First-principles data

When NiSi (MnP prototype), (011) twin boundary, C interstitial (1 solute atom per 0.66 nm²) is calculated with GGA-PBEsol (remark: not checked against measurements), the segregation energy at the most stable site, relative to an interstitial site in bulk NiSi (negative = favourable) is -0.66 eV.